DFT results

At the r2SCAN level, a Be<sub>i</sub> center in HfZr<sub>4</sub>N<sub>5</sub> (space group I4/m) (remark: with one N atom pushed out of its site, with the framework broken) shows an interstitial beryllium binding energy of -4.84 eV.

According to r2SCAN, the (113) surface of CaLaPd4Si4 (space group P4/mmm) has a vacuum work function of 3.85 eV.

At the r2SCAN level, Cu<sub>16</sub>RuMo<sub>7</sub>O<sub>32</sub> (space group P1) shows a compression modulus of 45 GPa.

At the HSE06 with spin-orbit coupling level, K<sub>2</sub>Ag<sub>4</sub>Se<sub>3</sub> (space group C2/m) shows a calculated energy gap of 0.62 eV.

At the r2SCAN level, Ni<sub>8</sub>P<sub>3</sub> (space group R-3c) shows a compression modulus of 218 GPa.

At the r2SCAN level, Y4BSe3 (space group R-3m) shows a cell volume per atom of 23.0 Å3/atom.

According to HSE06, orthorhombic HoRhO<sub>3</sub> (remark: 4f levels left out) has a calculated energy gap of 2.70 eV.

At the r2SCAN level, a (001)-oriented surface of Sc<sub>3</sub>Ni<sub>2</sub> (space group P-1) (spin polarization neglected) shows a vacuum work function of 3.43 eV.

According to r2SCAN, a (20-21)-oriented surface of breithauptite (NiSb) (space group P6<sub>3</sub>/mmc) (spin polarization neglected) has a γ<sub>surf</sub> of 0.89 J/m^2.

According to PBEsol, a (001)-oriented surface of TaNb<sub>2</sub>O<sub>6</sub> (space group P4<sub>2</sub>/mnm) has a γ<sub>surf</sub> of 1.26 J/m^2.

At the r2SCAN level, V<sub>6</sub>FeAl (space group Pm-3) shows a cell volume per atom of 13.0 Å3/atom.

At the r2SCAN level, AgCuI<sub>2</sub> (space group I-42d) shows a cell volume per atom of 31.1 Å3/atom.